compound; space group; functional; formation enthalpy [eV atom⁻¹]
cerium hafnium oxide (Ce5Hf2O12); No. 12; r2SCAN; -3.75
hafnium vanadium phosphide (HfVP); No. 62; r2SCAN; -1.17
La4GeSbTe2; No. 10; PBEsol; -1.37
Mg2Ge2SbP3; No. 5; r2SCAN; -0.31